| Formula | System | Method | Total carbon spin population [electrons] | Total silicon spin population [electrons] |
|---|---|---|---|---|
| 4H-silicon carbide | C interstitial (Cᵢ), 4H phase, 0 charge state, spin-1 state, near-Cs symmetry | r²SCAN on HSE06 geometries | 1.62 | 0.38 |